First-principles data

| compound | case | method | remark | EB(Al 2p3/2) − EB(substrate Al 2p3/2) [eV] |
|---|---|---|---|---|
| surface-hydroxylated (0001) α-Al₂O₃ (areal density of bridging OH = 15.3 nm⁻²) | Al atom (bonded to 4 Cl) of intact adsorbed Al2Cl6, coverage 0.73 per nm² | PBEsol ΔSCF on r2SCAN+rVV10 geometries | its lab check passed, but had no case like this; partly dissociated, with a bond stretched by over 18% | 1.25 |